We ran r²SCAN+U on CoAl4B2O10 (P21/c) and found that its net spin moment is 0.2 μB/atom.
We ran r²SCAN on Ni5O6 (C2/m) and found that its net spin moment is 0.0 μB/atom.